Computed values

hcp Ru (11-22)[1-100] symmetrical tilt grain boundary containing Ti, on Ru sites, solute coverage 4.23 atoms/nm² / r²SCAN + Landauer transport (remark: this method missed its lab check on pure metals' clean boundaries; may not be converged) / increase in resistance-area product over the clean boundary: 0.205 fΩ m² / area-normalized resistance: 0.597 fΩ m² / average reflection probability R: 50.1 % / specific Landauer conductance (per unit area): 0.8392 ×10¹⁵ S/m²
Mg at the Σ3 (112)[1-10] CTB in BCC Mo, on Mo sites, solute coverage 8.22 atoms/nm² / r²SCAN + Landauer transport (remark: this method missed its lab check on pure metals' clean boundaries; the solute hardly binds there; the solute's site lies off the boundary plane; the solute changed the boundary's structure; may not be converged) / increase in resistance-area product over the clean boundary: 0.396 fΩ m² / area-normalized resistance: 1.06 fΩ m² / average reflection probability R: 55.9 % / specific Landauer conductance (per unit area): 0.5292 ×10¹⁵ S/m²
C at the Σ13 (431)[-111] symmetric tilt grain boundary in fcc Cu, interstitial, 1.02 solute atoms per nm² / LAK + Landauer transport (remark: the same calculation in r2SCAN missed its lab check on pure metals' clean boundaries; the solute changed the boundary's structure; may not be converged) / increase in resistance-area product over the clean boundary: 0.119 fΩ m² / area-normalized resistance: 0.266 fΩ m² / average reflection probability R: 23.5 % / specific Landauer conductance (per unit area): 0.8835 ×10¹⁵ S/m²
Al-site Ru in the Σ5 (310)/[001] symmetric tilt GB of NiAl with the CsCl structure, number of solute atoms per unit GB area = 1.29 nm⁻² / r²SCAN + Landauer transport (remark: this method missed its lab check on pure metals' clean boundaries; may not be converged) / increase in resistance-area product over the clean boundary: 0.179 fΩ m² / area-normalized resistance: 0.754 fΩ m² / average reflection probability R: 43.0 % / specific Landauer conductance (per unit area): 0.5700 ×10¹⁵ S/m²